Calculated properties

Compound  Case  Functional  Remark  Quadrupole coupling C_Q of ¹⁷O [MHz]
amorphous indium gallium zinc oxide with an atomic ratio of In:Ga:Zn = 2:1:1  O atom (bonded to 2 In and 2 Zn; 2.86 Å from the defect) at an O vacancy holding one H (charge -1; as H on metal; the missing O was bonded to 1 In, 1 Ga and 2 Zn; nearest metals In at 1.8 Å, Zn at 2.0 Å, Zn at 2.3 Å, Ga at 2.7 Å and Ga at 3.5 Å)  HSE06 on r2SCAN geometries  such values missed their lab check; a learned potential made the glass; it may ionize in a larger cell; metals trap two of the electrons, and in HSE06 such forms are almost never as stable as charge +1  2.42